We ran r2SCAN+U on VWO4 [Pbcn] and found that its density is 7.79 g/cc, its energy relative to competing phases is 51 meV atom⁻¹ and its density of states at the Fermi energy is 0.06 per eV per atom.
We ran r2SCAN meta-GGA on SbSiTe3 [R-3] and found that its density is 5.18 g/cc, its energy relative to competing phases is -22 meV atom⁻¹ and its cohesive energy (E_coh) is 2.95 eV/atom.
When Na3Mg2Sn [I41/amd] (no spin) is calculated with r2SCAN meta-GGA, the density is 2.58 g/cc, the cohesive energy (E_coh) is 1.77 eV/atom and the density of states at the Fermi energy is 0.149 per eV per atom.
When HfTeSe [P3m1] is calculated with r2SCAN+rVV10, the density is 7.60 g/cc, the energy relative to competing phases is 8 meV atom⁻¹, the cohesive energy (E_coh) is 5.22 eV/atom and the density of states at the Fermi energy is 0.03 per eV per atom.
We ran r2SCAN meta-GGA on LiCaAl3N4 [I41/a] and found that its density is 3.07 g/cc, its energy relative to competing phases is 11 meV atom⁻¹ and its cohesive energy (E_coh) is 5.13 eV/atom.
When K2Ba2O3 [R-3m] is calculated with r2SCAN meta-GGA, the density is 4.45 g/cc, the energy relative to competing phases is 35 meV atom⁻¹ and the cohesive energy (E_coh) is 4.08 eV/atom.
When Y6P5 [C2/m] is calculated with r2SCAN+rVV10, the density is 4.28 g/cc, the energy relative to competing phases is -4 meV atom⁻¹, the cohesive energy (E_coh) is 5.70 eV/atom and the density of states at the Fermi energy is 0.23 per eV per atom.
When AgTa2Te4 [Pm] is calculated with r2SCAN+rVV10, the density is 9.06 g/cc, the energy relative to competing phases is 24 meV atom⁻¹, the cohesive energy (E_coh) is 4.61 eV/atom and the density of states at the Fermi energy is 0.39 per eV per atom.
We ran r2SCAN meta-GGA on greenockite (cadmium sulfide) and found that its density is 4.72 g/cc, its energy relative to competing phases is -416 meV atom⁻¹ and its cohesive energy (E_coh) is 2.82 eV/atom. As measured, it has a density of 4.82 g/cm³ (greenockite, hexagonal) and a cohesive energy of 128 kcal/mol.
We ran r2SCAN+U on Y5Mo2O12 [C2] and found that its density is 5.48 g/cc and its energy relative to competing phases is -6 meV atom⁻¹.
When Sr3Ga8 [Immm] is calculated with r2SCAN meta-GGA, the density is 5.31 g/cc, the energy relative to competing phases is 3 meV atom⁻¹, the cohesive energy (E_coh) is 3.10 eV/atom and the density of states at the Fermi energy is 0.30 per eV per atom.
When Sm3WO6Cl3 [P63/m] is calculated with PBE0, the density is 7.17 g/cc and the energy relative to competing phases is -24 meV atom⁻¹.
We ran r2SCAN+rVV10 on AgCd2AlTe4 [I-42m] and found that its density is 5.58 g/cc, its energy relative to competing phases is 1 meV atom⁻¹ and its cohesive energy (E_coh) is 2.91 eV/atom.
We ran r2SCAN meta-GGA on CaSb [Fm-3m] and found that its density is 4.10 g/cc, its energy relative to competing phases is 305 meV atom⁻¹, its cohesive energy (E_coh) is 3.10 eV/atom and its density of states at the Fermi energy is 1.41 per eV per atom.
When RbBaMn4As4 [P4/mmm] is calculated with r2SCAN meta-GGA, the density is 5.13 g/cc, the energy relative to competing phases is 6 meV atom⁻¹, the cohesive energy (E_coh) is 3.52 eV/atom and the density of states at the Fermi energy is 0.50 per eV per atom.
When SrLu2S4 [Pnma] is calculated with r2SCAN+rVV10, the density is 5.77 g/cc, the energy relative to competing phases is -60 meV atom⁻¹ and the cohesive energy (E_coh) is 5.77 eV/atom. Measurements on SrLu2S4 (Pnma) find a density of 5.84 g/cm³ (CaFe2O4 type, X-ray density).
We ran r2SCAN meta-GGA on CaLu2Co9 [R-3m] and found that its density is 8.91 g/cc, its energy relative to competing phases is 53 meV atom⁻¹, its cohesive energy (E_coh) is 4.51 eV/atom and its density of states at the Fermi energy is 0.84 per eV per atom.
We ran r2SCAN meta-GGA on AgCuZnSiTe4 [I-4] and found that its density is 5.71 g/cc, its energy relative to competing phases is 1 meV atom⁻¹ and its cohesive energy (E_coh) is 2.98 eV/atom.
We ran r2SCAN+U on lithium nickel vanadate [P4322] and found that its density is 4.36 g/cc and its energy relative to competing phases is -7 meV atom⁻¹. When LiNiVO4 (spinel, Fd-3m) is measured, the density is 4.328 g/cm³ (X-ray density).
When TaNiPt2 [Pmmn] is calculated with r2SCAN meta-GGA, the density is 18.06 g/cc, the energy relative to competing phases is -46 meV atom⁻¹, the cohesive energy (E_coh) is 6.69 eV/atom and the density of states at the Fermi energy is 0.47 per eV per atom.
When Cd2ZnSe2S [Imm2] is calculated with r2SCAN meta-GGA, the density is 5.23 g/cc, the energy relative to competing phases is 38 meV atom⁻¹ and the cohesive energy (E_coh) is 2.74 eV/atom.
We ran r2SCAN meta-GGA on PdPt8 [I4/mmm] and found that its density is 20.15 g/cc, its energy relative to competing phases is 5 meV atom⁻¹, its cohesive energy (E_coh) is 5.49 eV/atom and its density of states at the Fermi energy is 1.46 per eV per atom.
We ran r2SCAN+D4 on LiZrAs [P4/nmm] and found that its density is 5.68 g/cc, its energy relative to competing phases is 22 meV atom⁻¹ and its density of states at the Fermi energy is 0.43 per eV per atom.
We ran r2SCAN meta-GGA on K2PdO2 [Immm] and found that its density is 4.47 g/cc, its energy relative to competing phases is -74 meV atom⁻¹ and its cohesive energy (E_coh) is 3.48 eV/atom. Measurements on it find a density of 4.44 g/cm³ (X-ray density, X-ray diffraction).